Calculated properties

We ran WC on NaN₃ (space group R3̄m) (initial symmetry R3m) and found that its relative energy vs. the R3̄m polymorph is 0.00 meV per atom.

When AgAlS2 (space group R3m) is calculated with PET-MAD-S 1.6 (machine-learned potential), the relative energy vs. the R3̄m polymorph is 21.57 meV per atom.

When 1T-ZrSe₂ is calculated with RPA@r²SCAN, the relative energy vs. the R3̄m polymorph is -9.75 meV per atom.

When Mg2SSe (space group I-42d) is calculated with WC (remark: doubtful: it includes the strain energy of another functional's geometry), the relative energy vs. the R3̄m polymorph is 56.81 meV per atom.